- amorphous indium gallium zinc oxide with an atomic ratio of In:Ga:Zn = 2:3:1, In atom (bonded to 5 O; 3.95 Å from the defect) at an O vacancy (charge 0; the missing O was bonded to 1 In and 2 Ga; nearest metals Ga at 1.7 Å, Ga at 1.8 Å, In at 2.6 Å, In at 3.2 Å and Zn at 3.5 Å): r²SCAN (remark: not checked against measurements; a learned potential made the glass; with the core hole its sign may differ) initial-state In 1s binding-energy shift (relative to its element's mean in the defect-free film) 0.41 eV, initial-state In 1s binding-energy shift (relative to the same atom without the defect) 0.01 eV
- beta-Ga$_{2}$O$_{3}$ (C2/m), vacant O site next to a substitutional Li impurity at the Ga site (VO–LiGa), charge +1, spin 1/2, on the Ga site with 4 O at a mean 1.84 Å and the O site with 3 Ga at a mean 1.91 Å, about C1 symmetry, nucleus: Ga with 4 O at 1.83 to 1.86 Å, 3.34 Å from the atom with the most spin: DD-PBE0 on HSE06 geometries quadrupole coupling eQVzz/h of ⁶⁹Ga 17.1 MHz, net spin on the atom (in its Voronoi cell) -0.002 electrons
- the gas-phase protolysis TiHCl3 + H2 → TiH2Cl2 + HCl: ωB97X-D3(BJ) reaction entropy at 298 K and 1 bar 29.5 J/(mol K), zero-point contribution to the reaction enthalpy 2.4 kJ/mol
- Cu(C$_{10}$H$_{12}$N$_{2}$O$_{8}$)(OH)³⁻ (aq), distorted octahedral, doublet, ligand bound by 2 amine N and 3 carboxyl O; ligand, in any protonation state: ethylenediaminetetraacetate: ωB97M-V/SMD//B3LYP-D4 with no outer waters intrinsic atomic orbital charge on Cu 1.36 e, intrinsic atomic orbital charge on the ethylenediaminetetraacetate ligand -3.56 e, intrinsic atomic orbital charge on the hydroxide ligand -0.81 e, intrinsic atomic orbital charge on the most positive H 0.358 e, spin population on Cu 0.74
- Co(CH$_{3}$N(CH$_{3}$)CH$_{2}$CHN(CH$_{3}$)CH$_{3}$)Cl$_{2}$* → CoCl$_{2}$* + CH$_{3}$N(CH$_{3}$)CH$_{2}$CHN(CH$_{3}$)CH$_{3}$* on the Si-terminated CoSi$_{2}$(111) surface: harmonic transition-state theory on optB88-vdW//rev-vdW-DF2 (remark: the same calculation in rev-vdW-DF2 missed its lab check on barriers) log10 of the backward rate constant in s⁻¹ (300 °C, per site at unit coverages) 10.1
- amorphous Ga-Zn oxide (Ga:Zn = 1:1), O atom (bonded to 2 Ga and 1 Zn; 2.82 Å from the defect) at an O vacancy holding two H (charge +2; as one H on metal and a hydroxyl; the missing O was bonded to 1 Ga and 2 Zn; nearest metals Ga at 1.7 Å, Zn at 2.1 Å, Zn at 2.1 Å, Zn at 2.9 Å and Zn at 3.8 Å): r²SCAN (remark: not checked against measurements; a learned potential made the glass; without the cell's charged background, about 0.2 eV higher per unit of positive charge; with the core hole its sign may differ) initial-state O 1s binding-energy shift (relative to its element's mean in the defect-free film) 0.18 eV, initial-state O 1s binding-energy shift (relative to the same atom without the defect) 0.31 eV
- TiTaN$_{2}$ (I4$_{1}$/amd), substitutional Sn impurity at the N site (SnN), ordered phase of the alloy: r²SCAN Bader charge of Sn -0.84 e, magnetic moment of Sn 0 μB, relaxation volume 23.3 Å³, shortest Sn-Ti distance 2.39 Å, shortest Sn-Ta distance 2.50 Å, shortest Sn-N distance 2.87 Å
- amorphous indium gallium zinc oxide with an atomic ratio of In:Ga:Zn = 3:2:1, In atom (with a share of the trapped electrons; neighbours O at 2.05, 2.23, 2.25 and 2.27 Å; nearest metal Ga at 2.84 Å; 1.78 Å from the defect) at an O vacancy with one H 2.0 Å away (charge -1; as H on metal; the missing O was bonded to 3 In and 1 Ga; the metals nearest to the vacant site are Ga at 1.8 Å, In at 1.8 Å, In at 2.2 Å, In at 2.4 Å and Ga at 3.8 Å): LAK on r2SCAN geometries (remark: such values missed their lab check, which had only other elements; a learned potential made the glass; it may ionize in a larger cell; metals trap two of the electrons, and in HSE06 such forms are almost never as stable as charge +1; the sign means little, as η is near 1) quadrupole coupling C_Q of ¹¹⁵In -180 MHz, field-gradient asymmetry η 0.88